orthorhombic B5N4As in Imm2 by LDA -> electronic density of states near the Fermi level (within about 0.4 eV) 0.020 states/eV per atom
half-Heusler TiIrAs (1 1 0) surface, t_film = 4.2 Å by r2SCAN -> average nearest-neighbor distance 2.387 angstrom, film thickness measured between the outermost atomic centers 2.287 angstrom, minimum distance between any two atoms 2.328 angstrom
tetragonal TaWCr2 in P4/mmm by r²SCAN+rVV10 -> electronic density of states near the Fermi level (within about 0.4 eV) 0.592 states/eV per atom
hexagonal BaLaPt8B2 in P6/mmm, neutral V_B, 36-atom supercell, referenced to the pure elements by HSE06 (remark: doubtful: it includes the strain energy of another functional's geometry) -> ΔE_f 1.3 eV
CdSnSe2 in P-1, neutral Cd vacancy (site 1 of 2), 24-atom cell, from the pure elements by SCAN+rVV10 (remark: doubtful: it includes the strain energy of another functional's geometry) -> ΔE_f 1.1 eV
monoclinic Hf4Se5Te3 in Pm, atomically thin sheet, 2 layers thick by rVV10 -> electronic density of states near the Fermi level (within about 0.2 eV) 0.124 states/eV per atom
Mg4Pd5Au in P4/mmm by PET-MAD-S 1.6 (machine-learned potential) (remark: doubtful: the cell is unstable against strain in DFT) -> elastic stiffness c44 61.56 GPa, Poisson's ratio ν_H in the Hill approximation 0.373
tetragonal SrMgAu5 (1 0 0) surface in I-4m2, t_film = 3.6 Å by rev-vdW-DF2 (remark: doubtful: it includes the strain energy of another functional's geometry) -> surface energy per unit area 1.1 J m⁻²
monoclinic WMo3S7Se in Cm, neutral V_S (site 6 of 7), 24-atom supercell, referenced to the pure elements by rev-vdW-DF2 -> ΔE_f 3.4 eV
rhombohedral LiMgH3 in R-3 by PBEsol -> volume per atom 9 Å³/atom
CrB-type ZrSi (1 0 0) surface, t_film = 11.2 Å by TM -> electronic density of states near the Fermi level (within about 0.2 eV) 0.666 states/eV per atom
rhombohedral Ag6Al (0001) surface in R-3, t_film = 4.7 Å by LDA -> work function Φ 4.7 eV
MnBi2S4 in C2/m, neutral S-on-Mn antisite (site 1 of 2), 28-atom cell by r²SCAN50 (remark: not the ground state; doubtful) -> calculated largest spacing between adjacent energy levels near the Fermi level 1.895 eV
tetragonal PaCl4 (0 0 1) surface in I41/amd, t_film = 11.2 Å by HISS -> calculated bandgap 3.5 eV
tetragonal V2MoAu in P4/mmm by PBEsol -> frequency of the lowest Γ-point optical mode (negative values denote imaginary frequencies) 119.3 cm-1
orthorhombic Mg3Hf2TiPd6 in Cmmm by optB86b-vdW (remark: doubtful: it includes the strain energy of another functional's geometry) -> E_form -0.7 eV atom⁻¹
monoclinic Mo5S7SeTe2 in Cm by HSE06+D3(BJ) (remark: doubtful: it includes the strain energy of another functional's geometry) -> E_form -0.9 eV atom⁻¹
cubic K2NaRhF6 in Fm-3m by HSE06 -> calculated largest spacing between adjacent energy levels near the Fermi level 4.573 eV, calculated gap between the highest occupied and lowest unoccupied levels 4.573 eV
rhombohedral PtB in R-3m, Pd_Pt, on 1 of 14 sublattice sites by r2SCAN -> substitution energy 0.3 eV
CoC4N2H8O4 in C2/m, neutral H interstitial, 38-atom cell by DD-r²SCANH (remark: doubtful) -> calculated largest spacing between adjacent energy levels near the Fermi level 3.025 eV
cubic CrAl12 in Im-3 by PBEsol+DMFT -> largest long-lived d-shell local moment in the paramagnetic state 0.311 Bohr magnetons, maximum instantaneous local moment of a d shell 1.974 Bohr magnetons, quasiparticle mass enhancement 1.083
orthorhombic ScGaAlN3 in Cmc21, neutral H_i, 24-atom supercell, referenced to the pure elements by r2SCAN -> ΔE_f 2.0 eV
orthorhombic MgNiIn (1 0 0) surface in Pnma, t_film = 12.8 Å by LDA -> electronic density of states near the Fermi level (within about 0.2 eV) 0.618 states/eV per atom
tetragonal Cu14InGa in P4/mmm, neutral V_Cu (site 3 of 5), calculated in a cell of 32 atoms by rMS-RPBEl -> electronic density of states near the Fermi level (within about 0.4 eV) 0.304 states/eV per atom